First-principles data

LAK predicts that Mo3N2Ti (Imm2) (remark: doubtful: it includes the strain energy of another functional's geometry) has a ΔEf of -0.58 eV atom⁻¹. GGA-PBEsol predicts that ordered Ga0.75Al0.25N (P-43m) (-0.8% biaxial strain in the (001) plane) has a volume per atom of 11.1 Å³ per atom. GGA-PBEsol predicts that ordered Ga1.5Al0.5NSb (Pmm2) has a theoretical density of 5.734 g/cm³, a mean NN distance of 2.149 Å, a length of lattice vector a of 3.275 Å, a lattice constant b of 3.947 Å, a unit-cell parameter c of 11.38 Å and an average distance from the N site to its 4 nearest neighbors of 2.016 Å. GGA-PBEsol gives Ce2Cl2MnN2 (I4/mmm) (+3% uniaxial strain along [001], other dimensions held) (remark: doubtful) a largest local magnetic moment (spin contribution) of 0.512 μ_B. PBE+D3 gives As2Ga2InSb (P3m1) a calculated E_gap of 0.00 eV. r2SCAN+D3(BJ) predicts that La3Al3N2O6 (Cm) has a me* of 0.50 m₀. PET-MAD-S 1.6 (machine-learned potential) predicts that ordered Si2.5Ge0.5N4 (Pm) has a ΔEf of -1.11 eV atom⁻¹. DFT-LDA predicts that Ag2AuCuSn2 (P-3m1) (remark: doubtful: it includes the strain energy of another functional's geometry) has a ΔEf of 0.14 eV atom⁻¹. PET-OMAD-S (machine-learned potential) gives a sheet of MoTe2 (+1.5% uniaxial strain in its plane, at right angles to a shortest lattice vector, other dimensions held) a ΔE vs. the undeformed cell of 2.251 meV/atom and a uniaxial membrane stress (negative in compression) of 1.318 N/m. revPBE predicts that wurtzite ZnSe (P63mc) has a calculated E_gap of 1.21 eV. Experiment gives it a band gap of 2.83 eV (wurtzite, 300 K). PBE+D3(BJ) gives S2Ti (P-3m1) (+1.2% uniaxial strain along [1-100]) a length of lattice vector a of 3.388 Å, a unit-cell parameter c of 5.511 Å, a theoretical density of 3.420 g/cm³, a mean NN distance of 2.409 Å, a smallest first-neighbour distance of sulfur of 2.409 Å and a longest S bond length in the first coordination shell of 2.419 Å. In the lab, unstrained S2Ti (C6, P-3m1) shows a = 3.405, c = 5.691 Å. In the lab, unstrained S2Ti (hexagonal, P-3m1) shows a density of 3.22 g/cm³. revTPSS gives ordered Sn0.25Ge0.25Si0.5O2 (Cmm2) (remark: doubtful: it includes the strain energy of another functional's geometry) a ΔEf of -2.14 eV atom⁻¹.